First-principles data

gaseous GaH3(NHMe2)⁻, doublet, in loosely held pieces, anion of: (dimethylamine)trihydridogallium by ωB97X-D3(BJ) (remark: the ion is at best metastable) → energy of zero-point vibrations 3.017 eV
gas-phase reaction Si(CH3)3(N(CH3)2) + cyclo[OSiH2OSiH2OSiH2] → Si(CH3)3(OSiH2OSiH2OSiH2N(CH3)2), second reactant: a molecular model of a siloxane ring of three Si; surface modeled: silica by r²SCAN-D4//ωB97X-D3(BJ) (remark: not checked against measurements) → activation enthalpy at 298 K relative to the separated reactants on the singlet surface 92.9 kJ/mol
initially bare wurtzite ZnO(10-10), after replacing 6.0 O per nm² by 2 F each, removal of one surface atom as ZnF2(g), 1.34 nm² cell by r²SCAN+rVV10 (remark: not checked against measurements; an upper bound) → E_removal (easiest site found, any ligands from the surface) 3.92 eV
an antiparallel bilayer of SnSe2 on HfSe2 in AbC CbA stacking, sites lettered from the bottom, anions in capitals, strained to a common lattice by HSE06-D3(BJ) on r²SCAN+rVV10 geometries (remark: not checked against measurements; sensitive to the layer spacing, which this method didn't relax) → energy difference relative to the AbC AcB stacking configuration 125.98 meV per unit cell
the reaction RhH(CO)3* → RhH(CO)2* + CO* on Rh(111) by harmonic transition-state theory on r²SCAN+rVV10//rev-vdW-DF2 (remark: the same calculation in rev-vdW-DF2 missed its lab check on barriers; the slab's lower magnetic state isn't used) → log10(k1/s⁻¹), forward step, T = 200 °C 10.5, log10(k1/s⁻¹), forward step, T = 300 °C 10.9, log10(k1/s⁻¹), forward step, T = 400 °C 11.2, log10 kb (s⁻¹ per site, unit coverages) at 300 °C 7.0
TiSi2 in Fddd, C54 phase, lattice parameters b < a < c, loaded normal to the (001) planes, cell laterally clamped by r²SCAN (remark: past the first instability in r2SCAN) → relative change in volume ΔV/V0 under 12% tensile strain 12.0 %, relative change in volume ΔV/V0 under 15% tensile strain 15.0 %, relative change in volume ΔV/V0 under 18% tensile strain 18.0 %, relative change in volume ΔV/V0 under 21% tensile strain 21.0 %, relative change in volume ΔV/V0 under 24% tensile strain 24.0 %, relative change in volume ΔV/V0 under 27% tensile strain 27.0 %
the reaction Ta(CH3)2(NH3)Cl2* → Ta(CH3)2Cl2* + NH3* on N-terminated ε-TaN(10-11) by rev-vdW-DF2 (remark: a stray imaginary mode, so a lower structure may lie near) → TS Ta···N distance (bond cleavage) 3.23 angstrom, ν_imag of the transition state (magnitude, slab frozen) 158 cm^-1, q_Bader(ads) at the TS -0.49 e, E_ZPE(TS) − E_ZPE(IS) -0.07 eV
wurtzite-structure GaN containing 2.08 at.% lithium and 4.17 at.% titanium relative to total cations, zero stress, one Ga45Ti2LiN48 special quasirandom structure (SQS) by r²SCAN (remark: not checked against measurements) → low-frequency dielectric constant for E ⊥ c, clamped cell 10.03, static dielectric tensor component ε33 at fixed strain 11.27